Computed values

Task: estimate the HSE result for the SnRb2As2 (130) surface in Ibam (outermost layer Rb, subsurface half a layer of As and As, from the bulk band edges).
Answer: ionization potential 2.83 eV

Q: What does HSE give for the BiLaSrBaO6 (001) surface in P-1 (outermost layer 2 O, subsurface LaBi, from the bulk band edges)?
A: The ionization potential is 5.96 eV.

Q: What does r2SCAN+U give for the MoCaO3 (100) surface in P21/c (outermost layer CaO, subsurface O, from the bulk band edges)?
A: The ionization potential is 2.82 eV.

Q: What does HSE give for the MgBF5 (110) surface in C2/c (outermost layer half a layer of F, subsurface B, half a layer of F and 2 F, from the bulk band edges)?
A: The ionization potential is 12.12 eV.